First-principles data

Crystal & Symmetry & Case & Method & Work function [eV] \\
\hline
Hf2Ti3Ge4 & P21/c & (010) surface, 10.3 Å film & r2SCAN & 3.4 \\
ScGeSe & P4/nmm & (100) surface, 11.0 Å film & N12 & 4.1 \\
RuPdGeSi & Pmn21 & (100) surface, 9.4 Å film & r2SCAN & 4.7 \\
FeCo2Pt (110) & P4mm, No. 99 & 3.7 Å thick & r2SCAN & 4.8 \\
Rh8Sn & I4/mmm & (001) surface, 7.7 Å film & HSE06 & 5.1 \\
CoSe & - & As substituting for Se in a sheet, 1 in 18 & SOGGA & 4.3 \\
TiWMoAl & F-43m & (110) surface, 4.4 Å film & rev-vdW-DF2 & 4.7 \\
AuCu2Zn & - & (100) film, about 8 Å thick, with Pd for the outermost Au & HSE06 & 4.4 \\